At the r2SCAN+rVV10 level, rock salt GaN with Zn on 12.5% of the cation sites and Ti on 12.5% of the cation sites (stress-free, one quasi-random Ga36Zn6Ti6N48 cell) shows an effective coordination number of N of 5.9 and a mean bond length of N of 2.109 Å. According to r2SCAN+rVV10, layered hexagonal phase of Al0.83Sc0.17N with an yttrium cation fraction of 12.5%, constrained to stay flat (stress-free, one quasi-random Al34Sc8Y6N48 cell) has an effective coordination number of N of 4.3 and a mean bond length of N of 2.013 Å.